Simulation summary

hybrid DFT (HSE06) run on diamond cubic silicon [Fd-3m], N–S complex (N_{Si}–S_{Si}), charge 0, spin 1/2, about C3v symmetry, nucleus: Si with 1 N at 1.83 Å and 3 Si at 2.36 to 2.42 Å, 4.58 Å from the atom with the most spin, mean of 3 alike (remark: the cell is far too small for this state; sensitive to the k-mesh; rough, as it's sensitive to the k-mesh; the isotropic part lacks core polarization) finished: isotropic ²⁹Si hyperfine coupling a = -5.02 MHz, axial ²⁹Si hyperfine coupling b (A∥ = a + 2b) = -1.09 MHz